With r2SCAN+D3(BJ), we obtain for GaInZn4O7 [P63/mmc] (-2.4% (0001) biaxial strain) an average high-frequency dielectric constant of 4.117 and a polarization-averaged long-wavelength refractive index of 2.029.
Calculations on ordered Mg0.25Cd0.75Se0.25Te0.75 [Pmm2] (+1% [010] uniaxial strain) with DFT (PBEsol) (remark: doubtful) yield an average high-frequency dielectric constant of 7.802 and a polarization-averaged long-wavelength refractive index of 2.793.
Calculations on Cs2SeI4 [I4/mmm] (+2.4% biaxial (001) strain at constant perpendicular cell length) with SOGGA yield an average high-frequency dielectric constant of 3.534 and a polarization-averaged long-wavelength refractive index of 1.880.
With N12, we obtain for B-Ta2O5 [C2/c] an average high-frequency dielectric constant of 5.530 and a polarization-averaged long-wavelength refractive index of 2.352. Experiment gives Ta2O5 (phase not stated) an electronic permittivity of 4.84 (refractive index squared) and a refractive index of 2.28 (at 400 nm).
With AM05, we obtain for ordered Sc0.5Al0.5BN2 [Pm] an average high-frequency dielectric constant of 6.098 and a polarization-averaged long-wavelength refractive index of 2.469.
With r2SCAN+D4, we obtain for Zn2CdRbKSe4 [Cm] (with the lattice vectors of KRbMgZn2Se4) an average high-frequency dielectric constant of 5.129 and a polarization-averaged long-wavelength refractive index of 2.265.
With DFT (PBEsol), we obtain for La4O2Te3S [Cm] (remark: doubtful) an average high-frequency dielectric constant of 8.629 and a polarization-averaged long-wavelength refractive index of 2.938.
Calculations on Ag2SrTe2 [P-3m1] with DFT (LDA) (remark: doubtful) yield an average high-frequency dielectric constant of 10.19 and a polarization-averaged long-wavelength refractive index of 3.193.
Calculations on MgCa3C8 [Immm] with DFT (PBEsol) yield an average high-frequency dielectric constant of 3.928 and a polarization-averaged long-wavelength refractive index of 1.982.
With r2SCAN+D3(BJ), we obtain for Na2KPO3S [Cm] (-1% (001) biaxial strain) an average high-frequency dielectric constant of 2.657 and a polarization-averaged long-wavelength refractive index of 1.630.
Calculations on BiCaBaSbO6 [R3] with SOGGA11 yield an average high-frequency dielectric constant of 4.971, a polarization-averaged long-wavelength refractive index of 2.230 and a Δn (ne − no) of -0.097.
With r2SCAN+D3(BJ)-ATM, we obtain for SiSO [I212121] an average high-frequency dielectric constant of 3.427 and a polarization-averaged long-wavelength refractive index of 1.851.
Calculations on B3PAsSb [Cm] with DFT (PBEsol) (remark: doubtful) yield an average high-frequency dielectric constant of 10.56, an average lattice thermal conductivity at room temperature of 153.1 W/m·K, a mean phonon thermal conductivity κph at room temperature, excluding phonon-isotope scattering of 175.3 W/m·K and a polarization-averaged long-wavelength refractive index of 3.250.
Calculations on LiCsTeBr5Cl [P1] with DFT (PBEsol) yield an average high-frequency dielectric constant of 3.554 and a polarization-averaged long-wavelength refractive index of 1.885.
With N12, we obtain for MgCsH3 [R-3m] an average high-frequency dielectric constant of 3.579, a polarization-averaged long-wavelength refractive index of 1.892 and a Δn (ne − no) of 0.000.
With DFT (PBEsol), we obtain for ordered Cs0.5Rb0.5PbI3 [Pmn21] an average high-frequency dielectric constant of 5.066 and a polarization-averaged long-wavelength refractive index of 2.251.
With DFT (PBEsol), we obtain for ordered AuIn0.5Al0.5SSe [C2] (-2% (010) biaxial strain) an average high-frequency dielectric constant of 8.581 and a polarization-averaged long-wavelength refractive index of 2.929.
Calculations on ZnCu2Br4 [I-42m] with DFT (PBEsol) (remark: doubtful) yield an average high-frequency dielectric constant of 4.888 and a polarization-averaged long-wavelength refractive index of 2.211.
Calculations on Na2HgSiSSe3 [Cm] with DFT (PBEsol) (remark: doubtful) yield an average high-frequency dielectric constant of 6.467 and a polarization-averaged long-wavelength refractive index of 2.543.
With PBEsol+D3(BJ), we obtain for Bi2SrO6 [P-31m] an average high-frequency dielectric constant of 4.305, a polarization-averaged long-wavelength refractive index of 2.075 and a Δn (ne − no) of -0.316.
With DFT (PBEsol), we obtain for ordered Al2Sn0.5Si0.5Se [I-4] (remark: doubtful) an average high-frequency dielectric constant of 12.08 and a polarization-averaged long-wavelength refractive index of 3.476.
With r2SCAN+D3(BJ), we obtain for ordered Rb0.75K0.25H [Pm-3m] an average high-frequency dielectric constant of 2.647, a polarization-averaged long-wavelength refractive index of 1.627 and a Δn (ne − no) of 0.000.
With DFT (PBEsol), we obtain for Zr2HfSiC4 [P3m1] (-1.5% (11-20) biaxial strain) (remark: doubtful) an average high-frequency dielectric constant of 15.56 and a polarization-averaged long-wavelength refractive index of 3.944.
With AM05, we obtain for Sc2CdSe4 [P-42m] an average high-frequency dielectric constant of 6.131, a polarization-averaged long-wavelength refractive index of 2.476 and a Δn (ne − no) of -0.056.